Calculated properties

Si(111), with one F on each top Si atom, after adsorbing 1.7 F per nm², removal of one surface atom as SiF4(g), 1.15 nm² cell / rev-vdW-DF2//r2SCAN+rVV10 (remark: not checked against measurements; a rebuilt layer, which a real surface needn't reach; an upper bound; its electronic state is in doubt) / removal energy (at the easiest site found, with any ligands taken from the surface) 1.31 eV
α-quartz SiO2(10-10) with 7.6 vicinal silanols per nm², after adsorbing 6.1 HF per nm², removal of one surface atom as H2O(g), 1.31 nm² cell / rev-vdW-DF2//r2SCAN+rVV10 (remark: not checked against measurements; an upper bound) / removal energy (at the easiest site found, with any ligands taken from the surface) 0.68 eV
H-terminated Ge(110) (one H per top Ge atom) with 6.6 H per nm² replaced by Br, removal of one surface atom as GeBr2(g), 1.36 nm² cell / rev-vdW-DF2//r2SCAN+rVV10 (remark: not checked against measurements; an upper bound) / removal energy (at the easiest site found, with any ligands taken from the surface) 1.78 eV